Within HSE, In6WO12 [R-3, rhombohedral] (carriers: electrons) is found to have an effective mass m* of electrons along the axis of smallest mass from the HSE06 hybrid functional of 0.28 m_e, a m_e* (HSE06, heaviest direction) of 0.30 m_e, an assured conduction-band density of states effective mass at the HSE06 level of 0.28 m_e, an n-type Fermi surface complexity factor N_v*K* from HSE06 of 1, an assured N_v*K* for electrons (HSE06) of 1 and a HSE06 minimum direct CB1–CB2 splitting near the CBM of 0.85 eV.

Within HSE, zinc silicate-IV (carriers: electrons) is found to have an effective mass m* of electrons along the axis of smallest mass from the HSE06 hybrid functional of 0.37 m_e, a m_e* (HSE06, heaviest direction) of 0.41 m_e, an assured conduction-band density of states effective mass at the HSE06 level of 0.38 m_e, an n-type Fermi surface complexity factor N_v*K* from HSE06 of 1, an assured N_v*K* for electrons (HSE06) of 1 and a HSE06 minimum direct CB1–CB2 splitting near the CBM of 1.56 eV.